First-principles data

At the HSE06 (relaxed in HSE06) level, interstitial H in amorphous In-Ga-Zn-O with an In:Ga:Zn atomic ratio of 2:1:2 (161-atom sample no. 5, Fermi level at the conduction band minimum, against ½H2) (remark: a learned potential made the glass; not checked against measurements; includes a lasting rearrangement of the glass) shows a most-stable-site formation energy (charge -1, OH plus two adjacent trapped electrons) of 0.23 eV. According to r2SCAN+rVV10, the reaction Ti-O + H2O → Ti-OH + H-O of one molecule with one Ti-O bond in SrTiO3 in the amorphous state (at one 1.78 Å bond picked as typical, with the attacked Ti bonded to 4 O, and the leaving O to 1 Ti and 3 Sr at angles of 99°, 108° and 133° to the bond, with the molecule beside it, before it reacts) (remark: a learned potential made the glass; other bonds change too) has a distance between the attacked Ti and the leaving O of 1.77 Å, a r(Ti_attacked–O_molecule) of 3.73 Å, an O–H distance (O from the molecule, H the transferred atom) of 1.01 Å and a distance of the transferred hydrogen atom from the leaving oxygen atom of 2.94 Å. According to r2SCAN+rVV10, adsorbed Mo cluster of size n = 6 on Cu(111) (lowest form found, unreacted with the surface) (remark: this method missed its lab check; a larger cell may hold a lower, longer shape; rests on an intact structure that is metastable against reacting with the surface) has a binding energy per atom relative to isolated adatoms (positive = bound) of 1.59 eV, an adatom detachment energy (one atom, final state an isolated adatom) of 2.54 eV, an E_form per atom (vs. bulk metal) of 1.86 eV, an average binding energy per atom of the supported cluster, free-atom reference (positive = bound) of 4.13 eV, a binding energy relative to separate adsorbed clusters of 4 and 2 atoms (positive if bound) of 1.82 eV and a binding energy relative to separate adsorbed clusters of 3 and 3 atoms (positive if bound) of 1.88 eV. According to PBE0-D3(BJ)//ωB97X-D3(BJ), gaseous pyrazine (remark: this method's mean absolute error is over its lab check's limit; more diffuse functions might bind the anion more; the ion is at best metastable) has an adiabatic electron affinity of 0.05 eV. At the transition-state theory on HSE06-D3(BJ)//r2SCAN+rVV10 level, the reaction Si-H* + AlMe3 → Si-AlMe2* + CH4 (ligand exchange on a hydrogen-ended surface) on (111) face of silicon with one hydrogen atom chemisorbed on every outermost atom (1.15 nm² cell) (remark: not checked against measurements) shows a base-10 logarithm of the forward reaction rate (s⁻¹ per vacant site) for the gaseous reactant at 1 Torr and 100 °C of -7.1, a base-10 logarithm of the forward reaction rate (s⁻¹ per vacant site) for the gaseous reactant at 1 Torr and 200 °C of -5.5, a base-10 logarithm of the forward reaction rate (s⁻¹ per vacant site) for the gaseous reactant at 1 Torr and 300 °C of -4.5, a base-10 logarithm of the forward reaction rate (s⁻¹ per vacant site) for the gaseous reactant at 1 Torr and 400 °C of -3.8, a log10 k for the surface reaction of the adsorbed reactant (k in s⁻¹, 100 °C) of -2.3 and a log10 k for the surface reaction of the adsorbed reactant (k in s⁻¹, 200 °C) of 0.7. According to r2SCAN ΔSCF on r2SCAN+rVV10 geometries, an N atom (in C5H4N; bonded to 2 C, and to Ir of the surface) of reacted pyridine (split into C5H4N (on Ir and O) and H (on Ir)) on Ir(111) surface with a 1/4 ML (2×2) oxygen overlayer in fcc hollow sites (coverage 0.98 per nm²) (remark: its lab check passed, but had no case like this; other products may be lower) has a N 1s binding energy (referenced to the Fermi level, calibrated to one measured line) of 398.83 eV. At the r2SCAN on r2SCAN+rVV10 geometries level, an O atom (bonded to C and Hf; one of 4 alike) of gaseous tetramethoxohafnium (Hf(OMe)4) (isolated molecule) shows an O Bader charge (ground state) of -1.25 e and an O Bader charge (core-hole state, incl. hole charge) of -0.70 e. According to ωB97M-V//PBE0-D3(BJ), gaseous [Mo(NH2)5]2 (remark: spin-contaminated; a ground state's spin is unsure) has a spin multiplicity of the ground state of 1. At the r2SCAN ΔSCF on r2SCAN+rVV10 geometries level, a surface Al atom (bonded to 4 O, and to Cl of the adsorbate; 1.0 Å below the adsorbate-free surface's top heavy atom) beside intact adsorbed HfCl4 on bare, unpassivated amorphous Al2O3 (coverage 0.90 per nm²) (remark: its lab check passed, but had no case like this; one small patch, and a learned potential made the glass; its calibration, in a metal, may not carry over; at best metastable, as a reacted form is lower) shows an Al 2p3/2 BE (vs. E_vac of the adsorbate-free surface, one-point calibration to experiment) of 80.57 eV. According to optB88-vdW//rev-vdW-DF2, atomic F adsorbed on Si-terminated PtSi(011) (axes b < a < c) (remark: the same calculation in rev-vdW-DF2 missed its lab check on binding energies) has an adsorption Gibbs free energy ΔG_ads(T, p) at T = 200 °C and p = 10 Pa, harmonic approximation of -4.63 eV, an adsorption Gibbs free energy ΔG_ads(T, p) at T = 300 °C and p = 10 Pa, harmonic approximation of -4.42 eV and an adsorption Gibbs free energy ΔG_ads(T, p) at T = 400 °C and p = 10 Pa, harmonic approximation of -4.21 eV. According to r2SCAN+rVV10, polar orthorhombic (Pca21) ZrO2 with Ce on 6.25% of the cation sites ((001) film at -1% biaxial strain, one quasi-random Zr30Ce2O64 cell, lowest unconstrained path found for polarization reversal in 32 formula units) has a V‡ per cation site of 33.97 Å³ and a calculated E_gap (at the transition state) of 2.58 eV. According to r2SCAN+rVV10, a Cl atom (in ClMoO2; bonded to Mo, and to Sn of the surface) of the adsorbed product of the step MoO2Cl2 → MoO2Cl* + Cl* on bare rutile SnO2(110) (coverage 0.78 per nm²) (remark: the product may have lower forms) has an interatomic distance between bonded Cl and Mo atoms of 2.48 Å, a bond length between adsorbate Cl and surface Sn of 2.55 Å and a z − z(top heavy atom of the adsorbate-free surface) of 1.0 Å.